crystal	system	method	quadrupole coupling eQVzz/h of ⁶⁹Ga [MHz]	net spin on the atom (in its Voronoi cell) [electrons]
wurtzite gallium nitride	(Mn$_{Ga}$ + V$_{N}$) complex, charge 0, spin 5/2, about Cs symmetry, nucleus: Ga with 4 N at 1.92 to 1.96 Å, 3.18 Å from the atom with the most spin, mean of 2 alike	DD-PBE0 on HSE06 geometries	-6.85	0.007